Fr2LaInI6 (space group Fm-3m) by r²SCAN → volume 54 Å³/atom
Hg₂ZnSSe₂ (space group Imm2) by r²SCAN+SOC → volume 26 Å³/atom